Simulation summary

1. VTiHf3N5 [R3m, #160]: r2SCAN meta-GGA density of states within about 0.4 eV of the Fermi energy 0.461 states/eV per atom
2. Hf5ScRu4Ni2 [I4/mmm]: r2SCAN meta-GGA cell volume per atom 16.4 Å³ per atom
3. RhCa2 [Fm-3m, #225], (111)-oriented surface, 3.9 Å slab: MS0 density of states within about 0.2 eV of the Fermi energy 0.752 states/eV per atom
4. Al2Ru3Ir5Ta6 [I4mm, #107]: rSCAN (remark: doubtful: it includes the strain energy of another functional's geometry) ΔE_mix vs. P4/mmm Ta3Ru4Al and P4/mmm Ta3Ir4Al 35.54 meV atom⁻¹
5. SnHfS2Te2 [P3m1, #156], point defect V_Te^× (site 2 of 4), 36-atom simulation cell: DFT-LDA density of states within about 0.4 eV of the Fermi energy 0.395 states/eV per atom
6. Ta2NiO6 [P42/mnm, #136], vanadium at the nickel position, 1/4 substitution: r²SCAN+rVV10 substitutional energy -2.47 eV
7. AgAuCa4N2 [Pm, #6], point defect V_Ag^×, supercell size: 32 atoms, reference: pure elements: r2SCAN meta-GGA (remark: doubtful) formation enthalpy 0.22 eV
8. NbCaSr2O6 [P21/c, #14], point defect V_O^× (site 1 of 3), supercell size: 40 atoms, reference: pure elements: r2SCAN meta-GGA formation enthalpy -0.75 eV